Within r2SCAN, a neutral Sn vacancy (9-fold site) in SrPdSn3 [I4mm] (25-atom cell, from the pure elements) is found to have a defect formation enthalpy ΔHf of 1.20 eV. V_In× in Mg₉In₄ [I4/m] (supercell of 39 atoms, under magnesium-rich conditions) was studied in r2SCAN (remark: doubtful), where its defect formation enthalpy ΔHf equals 0.86 eV.